amorphous Al$_2$O$_3$ with 7.2 OH/nm², reaction O-H* + MoO2Cl2 → O-MoO2Cl* + HCl at a full inhibitor layer of butylsilane (bound by SiH3(nBu) + H* → SiC4H11* + H2; 2.7 per nm²), less one molecule per cell,, in-plane cell area 1.11 nm², pressure of the gas 10 Pa; transition-state theory on r2SCAN+rVV10 (remark: not checked against measurements; one patch of a glass that a learned potential made; the separated products may be too high; the slab has a lower form; with estimated vibrations); E$_a$,des of the gaseous product at 400 °C (Arrhenius) 0.46 eV; log10 A (s⁻¹) for desorption of the gaseous product at 400 °C 16.0; lg(k$_{des}$/s⁻¹) for gaseous product desorption, T = 400 °C 12.6
bare amorphous HfO2, reaction Ru(PhEt)(Et-chd) → Ru(PhEt)* + Et-chd (Ru(PhEt)(Et-chd) = (1-ethyl-1,4-cyclohexadiene)(ethylbenzene)ruthenium), 1.19 nm² cell, gas at 10 Pa; transition-state theory on optB88-vdW//r2SCAN+rVV10 (remark: not checked against measurements; one patch of a glass that a learned potential made); E$_a$,des of the gaseous product at 250 °C (Arrhenius) 0.98 eV; lg(k$_{des}$/s⁻¹) for gaseous product desorption, T = 250 °C 7.4
amorphous SiO$_2$ with 4.1 OH/nm², reaction O-H* + Si(nBu)(OH)3 → O-Si(nBu)(OH)2* + H2O (Si(nBu)(OH)3 = butyltrihydroxysilane), in-plane cell area 1.45 nm², pressure of the gas 10 Pa; transition-state theory on ωB97M-V//r2SCAN+rVV10 (remark: not checked against measurements; one patch of a glass that a learned potential made; the slab has a lower form; with estimated vibrations); E$_a$,des of the gaseous product at 250 °C (Arrhenius) 0.46 eV; lg(k$_{des}$/s⁻¹) for gaseous product desorption, T = 250 °C 10.0
ZnO(0001) (wurtzite, hydroxylated, bridging OH 5.6/nm²), reaction O-H* + Ru(EtCp)2 → O-Ru(EtCp)* + EtCpH (Ru(EtCp)2 = bis(ethylcyclopentadienyl)ruthenium), in-plane cell area 1.08 nm², pressure of the gas 10 Pa; transition-state theory on optB88-vdW//r2SCAN+rVV10 (remark: not checked against measurements; the polar slab has an unscreened field); E$_a$,des of the gaseous product at 250 °C (Arrhenius) 1.04 eV; lg(k$_{des}$/s⁻¹) for gaseous product desorption, T = 250 °C 8.6
clean (110) surface of tungsten, reaction C4H9S* + H2 → BuSH + H* at a full inhibitor layer of butanethiol (bound by BuSH → C4H9S* + ½ H2; 6.1 per nm²), in-plane cell area 1.48 nm², pressure of the gas 10 Pa; transition-state theory on optB88-vdW//r2SCAN+rVV10 (remark: r2SCAN+rVV10 missed its lab check on layers' densities and losses); E$_a$,des of the gaseous product at 250 °C (Arrhenius) 1.51 eV; lg(k$_{des}$/s⁻¹) for gaseous product desorption, T = 250 °C 3.9
bare TiN(100), reaction [CH3O]* + Ru(tmm)(CO)3 → [CH3O]Ru(tmm)(CO)2* + CO (Ru(tmm)(CO)3 = tricarbonyl(trimethylenemethane)ruthenium) at a full inhibitor layer of trimethoxy(phenyl)silane (bound by SiPh(OMe)3 → SiC8H11O2* + CH3O*; 1.1 per nm²), 1.78 nm² cell, gas at 10 Pa; transition-state theory on r2SCAN+rVV10 (remark: not checked against measurements; with estimated vibrations); E$_a$,des of the gaseous product at 250 °C (Arrhenius) 0.68 eV; log10 A (s⁻¹) for desorption of the gaseous product at 250 °C 16.1; lg(k$_{des}$/s⁻¹) for gaseous product desorption, T = 250 °C 9.5
wurtzite-structure (B4) CoO(0001) with 5.7 bridging OH per nm², standing in for the native oxide of cobalt, reaction O-H* + Mo(NtBu)2(NMe2)2 → O-Mo(NtBu)2(NMe2)* + HNMe2 (Mo(NtBu)2(NMe2)2 = bis(tert-butylimido)bis(dimethylamido)molybdenum), in-plane cell area 1.40 nm², pressure of the gas 10 Pa; transition-state theory on r2SCAN+rVV10 (remark: not checked against measurements); E$_a$,des of the gaseous product at 250 °C (Arrhenius) 0.79 eV; log10 A (s⁻¹) for desorption of the gaseous product at 250 °C 18.5; lg(k$_{des}$/s⁻¹) for gaseous product desorption, T = 250 °C 10.8
hydroxylated monoclinic ZrO2(-111), with 4.5 bridging OH per nm², reaction O-H* + MoO2(acac)2 → O-MoO2(acac)* + Hacac (MoO2(acac)2 = bis(acetylacetonato)dioxomolybdenum), 1.33 nm² cell, gas at 10 Pa; transition-state theory on r2SCAN+rVV10 (remark: not checked against measurements; with estimated vibrations); E$_a$,des of the gaseous product at 250 °C (Arrhenius) 0.85 eV; log10 A (s⁻¹) for desorption of the gaseous product at 250 °C 17.1; lg(k$_{des}$/s⁻¹) for gaseous product desorption, T = 250 °C 8.9